tetragonal Cr2Pt9Au (P4/mmm, no. 123) was studied in DFT (r2SCAN), where its principal component of the electric field gradient at the gold site equals 4.56 ×10²¹ V/m² and its electric field gradient asymmetry η at the gold nucleus equals 0.00.

Hg2In2ZrCl6 (C2/m) was studied in r2SCAN+rVV10, where its principal component of the electric field gradient at the mercury site equals 2.16 ×10²¹ V/m², its electric field gradient asymmetry η at the mercury nucleus equals 0.14, its Hg quadrupolar coupling constant CQ (absolute value) equals 20.2 MHz and its highest ν_NQR(Hg) equals 10.2 MHz.